HfTiAg₁₀ (I4/mmm, no. 139), +1% uniaxial strain along [001] / DFT-HSE06 / D(E) averaged from about 0.4 eV below to about 0.4 eV above EF: 0.472 states/eV per atom / total energy per atom referenced to zero strain: 0.391 meV/atom / uniaxial stress (+ tensile, − compressive): 0.577 GPa
Mo3Co4Ni5 (P4/mmm), on the lattice of Fe3Co4Ni5 / vdW-DF2 / D(E) averaged from about 0.4 eV below to about 0.4 eV above EF: 1.202 states/eV per atom
Ta₅S₈ (C2/m, no. 12) / DFT (LDA) / D(E) averaged from about 0.4 eV below to about 0.4 eV above EF: 0.366 states/eV per atom
Ir₁₂Co₂Ru (I4/m, no. 87) / DFT (LDA) / D(E) averaged from about 0.4 eV below to about 0.4 eV above EF: 1.107 states/eV per atom / spin polarization around the Fermi energy: -2.30 % / max. atomic spin moment ms: 0.960 Bohr magnetons